Simulation summary

* diamond cubic Si, Zn_Si-C_Si, charge -1, spin 1/2, about Cs symmetry, nucleus: Si with 4 Si at 2.36 to 2.38 Å, 2.37 Å from the atom with the most spin, mean of 2 alike: DD-PBE0 on HSE06 geometries site spin magnetisation (Voronoi-cell integration) 0.047 electrons
* 4H-SiC (P63mc), Co on Si's site, 4H polytype, charge -2, spin 3/2, on the hexagonal site of Si, about C3v symmetry, nucleus: Co with 4 C at 2.02 to 2.03 Å, part of the defect and with the most spin: PBEsol on HSE06 geometries site spin magnetisation (Voronoi-cell integration) 2.018 electrons